compound, symmetry, theory, result
Ta₄NiAl, P4/mcc, r2SCAN, number of electrons in occupied 5d states per Ta atom 4.0; DOS-weighted average of E − EF over occupied Ta 5d states -2.08 eV; number of electrons in occupied 3d states per Ni atom 8.7; DOS-weighted average of E − EF over occupied Ni 3d states -2.98 eV; number of electrons in occupied 3p states per Al atom 2.5; DOS-weighted average of E − EF over occupied Al 3p states -3.09 eV
Cu₃GeCl₂F₆, C2/m, r2SCAN+U, number of electrons in occupied 3p states per Cl atom 5.5; DOS-weighted average of E − EF over occupied Cl 3p states -3.90 eV; number of electrons in occupied 2p states per F atom 5.6; DOS-weighted average of E − EF over occupied F 2p states -5.15 eV
C₅H₄O₃N₂, Cmc2₁, r2SCAN+rVV10, number of electrons in occupied 2p states per N atom 3.8; band center ε_2p − E_VBM of occupied N states -6.20 eV
SrHfRh, P4/nmm, r2SCAN, number of electrons in occupied 5d states per Hf atom 3.0; DOS-weighted average of E − EF over occupied Hf 5d states -2.44 eV; number of electrons in occupied 4d states per Rh atom 8.5; DOS-weighted average of E − EF over occupied Rh 4d states -2.93 eV
ordered Cr₂Ga₀.₅Al₀.₅, Cmmm, r2SCAN, number of electrons in occupied 3d states per Cr atom 5.1; DOS-weighted average of E − EF over occupied Cr 3d states -2.64 eV; number of electrons in occupied 4s states per Ga atom 1.1; DOS-weighted average of E − EF over occupied Ga 4s states -7.84 eV; number of electrons in occupied 4p states per Ga atom 2.5; DOS-weighted average of E − EF over occupied Ga 4p states -3.98 eV
Hf₂Co₂Ni₅, C2/m, r2SCAN, number of electrons in occupied 5d states per Hf atom 3.2; DOS-weighted average of E − EF over occupied Hf 5d states -2.86 eV; number of electrons in occupied 3d states per Co atom 7.8; DOS-weighted average of E − EF over occupied Co 3d states -2.67 eV; number of electrons in occupied 3d states per Ni atom 8.8; DOS-weighted average of E − EF over occupied Ni 3d states -2.07 eV
Ni₂HfTe₃, P2₁/m, r2SCAN+rVV10, number of electrons in occupied 5p states per Te atom 4.3; DOS-weighted average of E − EF over occupied Te 5p states -3.24 eV
Fe₅Co₂Ni₃, C2/m, r2SCAN, number of electrons in occupied 3d states per Fe atom 6.7; DOS-weighted average of E − EF over occupied Fe 3d states -3.38 eV; number of electrons in occupied 3d states per Co atom 7.8; DOS-weighted average of E − EF over occupied Co 3d states -2.82 eV; number of electrons in occupied 3d states per Ni atom 8.8; DOS-weighted average of E − EF over occupied Ni 3d states -2.72 eV
SrAuSn₄, Cmcm, r2SCAN, number of electrons in occupied 5d states per Au atom 9.6; DOS-weighted average of E − EF over occupied Au 5d states -5.32 eV; number of electrons in occupied 5s states per Sn atom 1.6; DOS-weighted average of E − EF over occupied Sn 5s states -6.98 eV; number of electrons in occupied 5p states per Sn atom 2.7; DOS-weighted average of E − EF over occupied Sn 5p states -2.82 eV
CaPdPt, Imma, r2SCAN, number of electrons in occupied 4d states per Pd atom 9.5; DOS-weighted average of E − EF over occupied Pd 4d states -3.03 eV; number of electrons in occupied 5d states per Pt atom 9.2; DOS-weighted average of E − EF over occupied Pt 5d states -3.21 eV
La₂Pd₃InSn₄, P4̄m2, r2SCAN, number of electrons in occupied 5p states per Sn atom 2.7; DOS-weighted average of E − EF over occupied Sn 5p states -3.03 eV
Cs₂OsO₂Cl₄, I4/mmm, r2SCAN+rVV10, number of electrons in occupied 3p states per Cl atom 5.5; band center ε_3p − E_VBM of occupied Cl states -2.34 eV